## intermetallic TiVPt₆ (No. 123), Au on the Pt site (Au_Pt) (next to 8 Pt and 4 V), 1/24 substitution
DFT (r2SCAN) results
substitution energy E_sub: 0.79 eV

## intermetallic BaMg₉Al₃ (No. 12), Cu on the Mg site (Cu_Mg) (10-fold site), 1/36 substitution
PET-OMat-S (machine-learned potential) results
substitution energy E_sub: -0.15 eV

## Al1 As2 In5 P4 (No. 6), Sn on the Al site (Sn_Al), 1/4 substitution
hybrid DFT (HSE06) results
remark: doubtful
substitution energy E_sub: 2.18 eV

## intermetallic Sc₄Pt₂Zn (No. 166), Zr on the Sc site (Zr_Sc) (11-fold site), 1/16 substitution
PET-OMAD-S (machine-learned potential) results
substitution energy E_sub: 0.54 eV

## Ga3 Ge2 Nb1 O14 Sr3 (No. 150), Co on the Ga site (Co_Ga), 1/6 substitution
r²SCAN+rVV10 results
substitution energy E_sub: 2.67 eV

## intermetallic MnFe₂Pd₂Ni₇ (No. 115), Co on the Pd site (Co_Pd), 1/8 substitution
DFT (PBEsol) results
substitution energy E_sub: 0.16 eV

## B2 NiMn (Pm-3m), W substituting for Mn, 1 in 16
r²SCAN+rVV10 results
substitution energy E_sub: 2.11 eV

## Ag2CuAsS4 (I-4), Au substituting for Ag (site 1 of 2), 1 in 8
PET-OMAD-S (machine-learned potential) results
substitution energy E_sub: 0.46 eV

## Cd3 Mg2 Se2 Te3 (No. 8), Br on the Te site (Br_Te) (site 2 of 3), 1/9 substitution
DFT (LDA) results
remark: doubtful: it includes the strain energy of another functional's geometry
substitution energy E_sub: 0.16 eV

## Ge1 Se2 Sn1, Br on the Se site (Br_Se) (next to 2 Ge and 1 Sn) in a sheet, 1/16 substitution
DFT (LDA) results
remark: doubtful: it includes the strain energy of another functional's geometry
substitution energy E_sub: 0.22 eV

## AlB2-type titanium diboride (No. 191), Cl on the B site (Cl_B), 1/16 substitution
MACE-MPA-0 (machine-learned potential) results
substitution energy E_sub: 6.57 eV

## wurtzite ZnTe (P63mc), Ge substituting for Zn, 1 in 18
SOGGA11 results
remark: doubtful: it includes the strain energy of another functional's geometry
substitution energy E_sub: 1.77 eV

## scheelite-type calcium tungstate, Ru on the Ca site (Ru_Ca), 1/8 substitution
r²SCAN+rVV10 results
substitution energy E_sub: 8.45 eV

## Sr2ScBiO6 (P21/c), Y substituting for Sr, 1 in 8
DFT (LDA) results
remark: doubtful: it includes the strain energy of another functional's geometry
substitution energy E_sub: -1.71 eV

## intermetallic MoCoGa (No. 216), Ir on the Co site (Ir_Co), 1/8 substitution
r²SCAN+rVV10 results
substitution energy E_sub: -0.29 eV

## PdNiAgIn2 (P3m1), Zn substituting for Pd (next to 6 Ag, 2 In and 3 Ni), 1 in 6
BEEF-vdW results
remark: doubtful: it includes the strain energy of another functional's geometry
substitution energy E_sub: 0.22 eV

## copper gallium aluminum selenide Cu₄Ga₃AlSe₈ (No. 1), As on the Se site (As_Se) (site 4 of 8), 1/16 substitution
SCAN+rVV10 results
remark: doubtful: it includes the strain energy of another functional's geometry
substitution energy E_sub: 1.25 eV

## zinc nitride ZnN₆ (No. 1), In on the Zn site (In_Zn), 1/4 substitution
hybrid DFT (HSE06) results
substitution energy E_sub: 1.78 eV

## mercury zinc selenide Hg₂Zn₃Se₅ (No. 8), Fe on the Zn site (Fe_Zn) (site 1 of 3), 1/9 substitution
DFT (r2SCAN) results
substitution energy E_sub: 1.17 eV

## double perovskite MgLa₂GeO₆, Al on the Ge site (Al_Ge), 1/4 substitution
r²SCAN+D3(BJ)-ATM results
substitution energy E_sub: -1.28 eV

## strontium lutetium oxide Sr₃Lu₄O₉ (No. 146), Er on the Lu site (Er_Lu) (site 1 of 4), 1/8 substitution
DFT (r2SCAN) results
remark: doubtful: it includes the strain energy of another functional's geometry
substitution energy E_sub: -0.57 eV

## wurtz-kesterite Ag₂FeSiS₄, Bi on the Si site (Bi_Si), 1/4 substitution
DFT (PBEsol) results
substitution energy E_sub: 1.86 eV

## magnesium vanadium aluminum carbide MgV₄AlC₂ (No. 187), Ge on the Al site (Ge_Al), 1/4 substitution
DFT (r2SCAN) results
substitution energy E_sub: 0.18 eV

## intermetallic Co₂Al₅ (No. 194), Rh on the Co site (Rh_Co) (6-fold site), 1/8 substitution
PET-OMat-S (machine-learned potential) results
substitution energy E_sub: -0.57 eV